Computed values

DFT (r2SCAN) predicts that ZrTiO<sub>4</sub> (I4<sub>1</sub>/a) has an enthalpy of formation of -3.54 eV atom⁻¹. Experimentally, ZrTiO4 (Pbcn) has a formation enthalpy of -2024.1 kJ/mol (298 K). DFT (r2SCAN) gives Zr<sub>3</sub>Si<sub>4</sub>Se (Pmmn) an enthalpy of formation of -0.93 eV atom⁻¹. DFT (r2SCAN) predicts that BaCaMgWN4 (P21/c) has an enthalpy of formation of -1.14 eV atom⁻¹. DFT (r2SCAN) predicts that Sc2GaAl5 (Pmmm) has an enthalpy of formation of -0.49 eV atom⁻¹.